First-principles data

Calculations on Sb on Zn's site in ZnInGaO4 (space group R3m) with r2SCAN with HSE06 band edges (remark: an unsure finite-size correction; a charge may not be stable; such peaks were too low in GaN) yield an emission maximum assuming radiative hole capture by a center of charge +2 of 1.26 eV.